First-principles data

When Cu$_2$KSe$_2$ (I4/mmm, tetragonal) is calculated with r2SCAN+rVV10, the net spin moment is 0.00 μB/atom.